orthorhombic CuNi₃ (#65) by r2SCAN -> nearest-neighbour Cu–Cu distance 2.46 Å, nearest-neighbour Ni–Ni distance 2.46 Å
rhombohedral CaZrB₂O₆ (#148) by r2SCAN -> m_h* (ab plane) 1.8 mₑ, hole eff. mass (c direction) 5.7 mₑ
tetragonal BiInRh₂Nb₂ (#122) by r2SCAN -> In-site V_zz -1.29 ×10²¹ V/m², quadrupole asymmetry parameter for indium 0.00, absolute value of eQV_zz/h at the indium nucleus 24.1 MHz, highest NQR transition frequency for In 4.02 MHz, Bi-site V_zz 4.42 ×10²¹ V/m², quadrupole asymmetry parameter for bismuth 0.00
monoclinic ZrAg₂Cs₂Se₂S₂ (#5) by r2SCAN+rVV10 -> calculated direct gap E_g^dir 2.76 eV
orthorhombic CoKCs₂Cl₆ (#71) by r2SCAN+U+rVV10 -> average volume per atom 29.7 Å3/atom
triclinic Zr₂₃S₃₂ (#1) by HSE06 -> calculated VBM–CBM gap 0.00 eV
monoclinic UBr₃Cl (#12) by r2SCAN+rVV10 -> U local moment 1.92 μ_B
rhombohedral Al₃Ga₃Y₂ (#166) by r2SCAN -> mean Bader atomic volume of yttrium 15.9 Å^3, mean Bader atomic volume of gallium 21.6 Å^3, mean Bader atomic volume of aluminum 19.3 Å^3